First-principles data

PBEsol gives Bi_6 on bare Ge(100)-p(2×2) with tilted (buckled) dimers (lowest form found, unreacted with the surface) (remark: the same calculation in r2SCAN+rVV10 missed its lab check) an average binding energy per atom of the supported cluster, free-atom reference (positive = bound) of 3.24 eV, a fragmentation energy into adsorbed clusters of 4 and 2 atoms of 0.10 eV and a fragmentation energy into adsorbed clusters of 3 and 3 atoms of 1.20 eV.

PBEsol gives the TiC(100)-supported Pt_3 cluster (bare support) (lowest form found, unreacted with the surface) (remark: the same calculation in r2SCAN+rVV10 missed its lab check; the program warned about an electronic state) an average binding energy per atom of the supported cluster, free-atom reference (positive = bound) of 5.66 eV.

HSE06+D3(BJ)//r2SCAN+rVV10 gives Zn2 cluster on freestanding monolayer MoS<sub>2</sub> with one in 16 top S atoms missing (lowest form found, unreacted with the surface) (remark: the same calculation in r2SCAN+rVV10 missed its lab check; the flat form isn't level) an average binding energy per atom of the supported cluster, free-atom reference (positive = bound) of 1.29 eV.

PBEsol gives the TaC(100)-supported Nb_5 cluster (bare support) (lowest form found, unreacted with the surface) (remark: the same calculation in r2SCAN+rVV10 missed its lab check; the program warned about an electronic state) an average binding energy per atom of the supported cluster, free-atom reference (positive = bound) of 6.68 eV.

RPBE gives a 5-atom Bi cluster on Ru(0001) covered by a full monolayer of H in fcc hollow sites (lowest form found, unreacted with the surface) (remark: the same calculation in r2SCAN+rVV10 missed its lab check; a larger cell may hold a lower, longer shape) an average binding energy per atom of the supported cluster, free-atom reference (positive = bound) of 1.94 eV and a fragmentation energy into adsorbed clusters of 3 and 2 atoms of -1.23 eV.

rev-vdW-DF2 predicts that a cluster of 2 Sn atoms on α-cristobalite SiO<sub>2</sub>(101) terminated by 2.4 OSi(CH3)3 and 2.4 OH groups per square nanometer (lowest form found, unreacted with the surface) (remark: the same calculation in r2SCAN+rVV10 missed its lab check; may include a change of the surface itself; an atom lies within the surface; the program warned about an electronic state) has an average binding energy per atom of the supported cluster, free-atom reference (positive = bound) of 1.57 eV.

rev-vdW-DF2 gives a 2-atom Sn cluster on Si(100)-(2×1), with one H on each dimer atom (lowest form found, unreacted with the surface) (remark: the same calculation in r2SCAN+rVV10 missed its lab check; rests on an intact structure that is metastable against reacting with the surface; the program warned about an electronic state; the flat form isn't level) an average binding energy per atom of the supported cluster, free-atom reference (positive = bound) of 1.96 eV.